DFT results

We ran r2SCAN meta-GGA on orthorhombic Ru₆ZrHf₂Sc₃ (Immm) and found that its ρ_calc is 9.928 g cm⁻³, its average nearest-neighbor distance ⟨dNN⟩ is 2.773 Å, its lattice parameter a is 4.546 Å, its unit cell dimension b is 6.420 Å, its unit-cell edge length c is 13.63 Å and its average bond length from Zr to its 8 closest atoms is 2.786 Å.
We ran r2SCAN meta-GGA on YMn2SiP (I4mm) and found that its ρ_calc is 5.695 g cm⁻³, its average nearest-neighbor distance ⟨dNN⟩ is 2.472 Å, its lattice parameter a is 3.822 Å, its unit-cell edge length c is 10.29 Å and its average distance from the Mn site to its 4 nearest neighbors is 2.354 Å.
We ran HSE06 hybrid DFT on monoclinic Al₂SeS (P2/m) and found that its ρ_calc is 2.728 g cm⁻³, its average nearest-neighbor distance ⟨dNN⟩ is 2.341 Å, its lattice parameter a is 5.775 Å, its unit cell dimension b is 3.725 Å, its unit-cell edge length c is 9.341 Å and its ∠(a, c) of the conventional cell is 91.54 degrees.
We ran HSE06 hybrid DFT on rhombohedral HfBi₂PbO₆ (R3) and found that its ρ_calc is 9.234 g cm⁻³, its average nearest-neighbor distance ⟨dNN⟩ is 2.157 Å, its lattice parameter a is 6.053 Å, its unit-cell edge length c is 15.29 Å and its average distance from the Hf site to its 6 nearest neighbors is 2.119 Å.
When trigonal NbSnHf₂Se₈ (P3m1) is calculated with r2SCAN+rVV10, the ρ_calc is 6.723 g cm⁻³, the average nearest-neighbor distance ⟨dNN⟩ is 2.662 Å, the lattice parameter a is 3.712 Å, the unit-cell edge length c is 24.85 Å and the average distance from the Nb site to its 6 nearest neighbors is 2.646 Å.
We ran DFT (PBEsol) on tetragonal Cd₂TeSe (P4̄m2) and found that its ρ_calc is 5.739 g cm⁻³, its average nearest-neighbor distance ⟨dNN⟩ is 2.696 Å, its average bond length from Te to its 4 closest atoms is 2.793 Å and its average bond length from Se to its 4 closest atoms is 2.663 Å.
We ran r2SCAN meta-GGA on triclinic Sn₂ZnBeSb₃P (P1) and found that its ρ_calc is 5.362 g cm⁻³, its average nearest-neighbor distance ⟨dNN⟩ is 2.418 Å, its lattice parameter a is 6.020 Å, its unit cell dimension b is 6.028 Å, its unit-cell edge length c is 7.367 Å and its average distance from the Sn site to its 4 nearest neighbors is 2.758 Å.
We ran r2SCAN meta-GGA on orthorhombic GaAl₄N₄As (Imm2) and found that its ρ_calc is 4.101 g cm⁻³, its average nearest-neighbor distance ⟨dNN⟩ is 1.970 Å, its lattice parameter a is 3.270 Å, its unit cell dimension b is 3.272 Å, its unit-cell edge length c is 23.35 Å and its average distance from the N site to its 4 nearest neighbors is 1.937 Å.
When tetragonal Zn₄CdTe₄S (I4̄) is calculated with HSE06 hybrid DFT, the ρ_calc is 5.433 g cm⁻³, the average nearest-neighbor distance ⟨dNN⟩ is 2.541 Å, the lattice parameter a is 9.600 Å, the unit-cell edge length c is 6.079 Å and the average distance from the Cd site to its 4 nearest neighbors is 2.805 Å.
We ran r2SCAN meta-GGA on B4N2PAs (P3m1) and found that its ρ_calc is 3.986 g cm⁻³, its average nearest-neighbor distance ⟨dNN⟩ is 1.719 Å, its lattice parameter a is 2.954 Å, its unit-cell edge length c is 9.767 Å and its d_avg (B site to first-shell neighbours) is 1.788 Å.
When BaSrSn2S6 (Amm2) is calculated with DFT (PBEsol), the ρ_calc is 4.691 g cm⁻³, the average nearest-neighbor distance ⟨dNN⟩ is 2.665 Å, the lattice parameter a is 9.672 Å, the unit cell dimension b is 3.833 Å, the unit-cell edge length c is 12.50 Å and the average distance from the S site to its 2 nearest neighbors is 2.591 Å.
We ran HSE06 hybrid DFT on monoclinic Pb₂Cs₂Br₃Cl₃ (Cm) and found that its ρ_calc is 4.542 g cm⁻³, its average nearest-neighbor distance ⟨dNN⟩ is 3.072 Å, its lattice parameter a is 15.04 Å, its unit cell dimension b is 4.451 Å, its unit-cell edge length c is 11.21 Å and its ∠(a, c) of the conventional cell is 90.25 degrees.
We ran r2SCAN meta-GGA on orthorhombic HgLuOS (Cmme) and found that its ρ_calc is 9.346 g cm⁻³, its average nearest-neighbor distance ⟨dNN⟩ is 2.497 Å, its lattice parameter a is 5.447 Å, its unit cell dimension b is 5.455 Å, its unit-cell edge length c is 10.13 Å and its average distance from the Hg site to its 2 nearest neighbors is 2.724 Å.
We ran r2SCAN meta-GGA on rhombohedral CdCaO₂ (R3̄m) and found that its ρ_calc is 5.747 g cm⁻³, its average nearest-neighbor distance ⟨dNN⟩ is 2.368 Å, its lattice parameter a is 3.382 Å, its unit-cell edge length c is 16.15 Å and its average distance from the Ca site to its 6 nearest neighbors is 2.364 Å.
We ran r2SCAN meta-GGA on tetragonal Au₂NaCl₃ (I4/mmm) (remark: doubtful) and found that its ρ_calc is 5.822 g cm⁻³, its average nearest-neighbor distance ⟨dNN⟩ is 2.396 Å, its lattice parameter a is 4.505 Å, its unit-cell edge length c is 14.71 Å and its average distance from the Au site to its 6 nearest neighbors is 2.919 Å.
When hexagonal RbGe (P6̄2m) is calculated with r2SCAN meta-GGA, the ρ_calc is 2.785 g cm⁻³, the average nearest-neighbor distance ⟨dNN⟩ is 2.971 Å, the lattice parameter a is 9.468 Å, the unit-cell edge length c is 7.286 Å and the d_avg (Ge site to first-shell neighbours) is 2.210 Å. Experimentally, RbGe (cubic, P-43n) has a density of 3.63 g/cm³.
We ran r2SCAN meta-GGA on orthorhombic SnY (Cmcm) and found that its ρ_calc is 6.258 g cm⁻³, its average nearest-neighbor distance ⟨dNN⟩ is 3.066 Å, its lattice parameter a is 4.491 Å, its unit cell dimension b is 11.42 Å, its unit-cell edge length c is 4.295 Å and its average distance from the Sn site to its 9 nearest neighbors is 3.178 Å.
When rhombohedral SrBaICl₃ (R3m) is calculated with r2SCAN meta-GGA, the ρ_calc is 3.574 g cm⁻³, the average nearest-neighbor distance ⟨dNN⟩ is 3.069 Å, the lattice parameter a is 5.027 Å, the unit-cell edge length c is 29.18 Å, the average bond length from Cl to its 4 closest atoms is 3.146 Å and the average bond length from I to its 4 closest atoms is 3.488 Å.
When tetragonal Al₄Cu₄WCr₃ (I4mm) is calculated with r2SCAN meta-GGA, the ρ_calc is 7.598 g cm⁻³, the average nearest-neighbor distance ⟨dNN⟩ is 2.489 Å, the lattice parameter a is 4.247 Å, the unit-cell edge length c is 17.01 Å, the average bond length from Cr to its 14 closest atoms is 2.723 Å and the average bond length from W to its 14 closest atoms is 2.731 Å.
We ran DFT (PBEsol) on PdSnF6 (R-3m) and found that its ρ_calc is 5.426 g cm⁻³, its average nearest-neighbor distance ⟨dNN⟩ is 2.011 Å, its lattice parameter a is 7.225 Å, its unit-cell edge length c is 6.888 Å and its average distance from the Sn site to its 12 nearest neighbors is 2.686 Å.
When tetragonal AgScSr₂O₄ (P4/mmm) is calculated with HSE06 hybrid DFT, the ρ_calc is 4.802 g cm⁻³, the average nearest-neighbor distance ⟨dNN⟩ is 2.171 Å, the lattice parameter a is 4.020 Å, the unit-cell edge length c is 8.389 Å and the average distance from the Sr site to its 8 nearest neighbors is 2.764 Å.
When SnZn4Te5 (Imm2) is calculated with HSE06 hybrid DFT, the ρ_calc is 5.318 g cm⁻³, the average nearest-neighbor distance ⟨dNN⟩ is 2.699 Å, the lattice parameter a is 4.365 Å, the unit cell dimension b is 23.38 Å, the unit-cell edge length c is 6.232 Å and the d_avg (Te site to first-shell neighbours) is 2.713 Å.
When VTi2SiC4 (P3m1) is calculated with r2SCAN meta-GGA, the ρ_calc is 3.874 g cm⁻³, the average nearest-neighbor distance ⟨dNN⟩ is 1.948 Å, the lattice parameter a is 3.212 Å, the unit-cell edge length c is 10.69 Å and the average distance from the V site to its 4 nearest neighbors is 1.952 Å.
When monoclinic Ga₃Hg₃SbAs₂Te₃ (Cm) is calculated with r2SCAN meta-GGA, the ρ_calc is 6.854 g cm⁻³, the average nearest-neighbor distance ⟨dNN⟩ is 2.599 Å, the lattice parameter a is 7.465 Å, the unit cell dimension b is 12.94 Å, the unit-cell edge length c is 7.755 Å and the ∠(a, c) of the conventional cell is 108.6 degrees.